Simulation summary

Task: estimate the r2SCAN+rVV10 result for monoclinic Cu2VTe3 in P21/m, no. 11.
Answer: volume 23.7 Å³/atom

Task: estimate the r²SCAN result for tetragonal Mg2Pd6Cu in P42/mnm, no. 136.
Answer: unscreened plasma energy of free electrons 4.26 eV, least unscreened plasma energy over polarisations 2.94 eV, lowest plasmon 7.09 eV, plasmonic quality −ε1/ε2 at 633 nm 0.35, sunlight absorbed by an opaque piece 37 % and daylight through a 10 nm film 27 %

Task: estimate the HSE result for FrKI2 in R-3m.
Answer: computed least direct gap 4.65 eV, computed band gap with spin-orbit coupling 4.29 eV and computed least direct gap with spin-orbit coupling 4.29 eV

Task: estimate the r²SCAN result for rhombohedral Y3Rh7Cu2 in R-3m, no. 166.
Answer: states at the Fermi level 0.59 per eV per atom

Task: estimate the r2SCAN+rVV10 result for tetragonal Fr2NbSCl5 in I4mm, no. 107.
Answer: bulk modulus 15 GPa

Task: estimate the r²SCAN result for monoclinic UZr3N4 in P2/c, no. 13.
Answer: computed band gap with spin-orbit coupling 0.00 eV

Q: What does r²SCAN give for orthorhombic BaPt5Ga2 in Immm, no. 71?
A: The colour CIELAB (L*) is 81, the colour CIELAB (a*) is 0.00, the colour CIELAB (b*) is -1 and the colour CIELAB (C*) is 1.

Q: What does r2SCAN+U give for orthorhombic FeTiF6 in Immm, no. 71?
A: The formation energy is -3.23 eV/atom.

Task: estimate the r²SCAN result for rhombohedral Ni3CuSi6 in R-3m, no. 166.
Answer: formation energy -0.31 eV/atom

Task: estimate the r2SCAN+rVV10 result for orthorhombic SnTe2 (tin ditelluride) in Pbca, no. 61.
Answer: interband ε2 (3 eV) 16 and interband ε2 (5 eV) 7.9

Task: estimate the r²SCAN result for orthorhombic TaSi in Immm, no. 71.
Answer: formation energy -0.49 eV/atom

Q: What does r²SCAN give for YMgRhCu in F-43m?
A: The volume is 17.9 Å³/atom.